Simulation summary

Formula & Symmetry & Case & Theory & Remark & Result \\
\hline
cubic trinickel aluminide (Ni3Al) & Pm-3m & antisite disorder, S = 0.90 on a scale from 0 (random) to 1 (ordered), ferromagnetic start, static atoms, directional average, majority and minority spin currents in parallel & PBEsol + Kubo-Greenwood & not checked against measurements; spin mixing could raise it; spin-orbit coupling, which is left out, would probably raise it; functionals differ widely on it; any ferromagnetism of this host is weak, and may not be real & residual resistivity 49.3 μΩ cm \\
β-Si3N4(0001) with OH at 6.0 × 10¹⁴ cm⁻² and NH at 6.0 × 10¹⁴ cm⁻² & - & ordered monolayer of the aminosilane C15H36N2Si (O-H* + R-SiMe2(NMe2) → O-SiMe2R* + HNMe2, R = 11-aminoundecyl), 2 molecules/nm², 1 per cell & rev-vdW-DF2 & this kind of calculation missed its lab check; such changes were mostly too negative & change in work function on coating (the step in the vacuum level, with no band bending) -0.61 eV \\
α-Al2O3 & R-3c & Pt on Al's site, charge 0, spin 1/2, about C1 symmetry, nucleus: O with 3 Al at 1.87 to 2.04 Å and 1 Pt at 2.03 Å, 2.03 Å from the atom with the most spin & r2SCAN on HSE06 geometries & in a test radical the isotropic part was over 25% off the all-electron value & isotropic ¹⁷O hyperfine coupling a -14.8 MHz; axial ¹⁷O hyperfine coupling b (A∥ = a + 2b) -3.53 MHz \\
amorphous 3:2:1 indium-gallium-zinc oxide & - & In atom (with a share of the trapped electrons; neighbours O at 2.13, 2.21, 2.41 and 2.52 Å; nearest metal In at 2.87 Å; 5.37 Å from the defect) at interstitial H (charge -1; as a hydroxyl; nearest metals Ga at 2.3 Å, Zn at 2.6 Å, In at 2.7 Å, Ga at 2.7 Å and Ga at 3.0 Å) & r2SCAN meta-GGA & not checked against measurements; a learned potential made the glass; it may ionize in a larger cell; metals trap two of the electrons, and in HSE06 such forms are almost never as stable as charge +1; without the cell's charged background, about 0.2 eV higher per unit of positive charge; with the core hole its sign may differ & initial-state In 1s binding-energy shift (relative to its element's mean in the defect-free film) 0.42 eV; initial-state In 1s binding-energy shift (relative to the same atom without the defect) -0.16 eV \\